Calculated properties

formula	symmetry	method	remark	ΔEf [eV atom⁻¹]
Be2Si2P3Sb	C2	LDA	-	-0.2
HfMnRuRh	F-43m	PET-OMat-S (machine-learned potential)	-	-0.5
Zr2Cu4ZnAl	P-3m1	r2SCAN	-	-0.3
InGa3N3As	P3m1	rSCAN	doubtful: it includes the strain energy of another functional's geometry	-0.2
Na2InGaTe4	I-4	WC	-	-0.5
SrYIr4	F-43m	HSE06	-	-0.6
Ni2AgSn2	P3m1	PBEsol	-	-0.2
Nb6GaBi	Pm-3	vdW-DF3-opt1	-	-0.1
PbGeSTe	Cm	PET-MAD-S 1.6 (machine-learned potential)	-	-0.3
LaHfP2	R-3m	PBEsol	-	-1.5
VRuAs	F-43m	RPA@r²SCAN	-	-0.4
NbW3RuC5	P3m1	WC	doubtful: it includes the strain energy of another functional's geometry	-0.1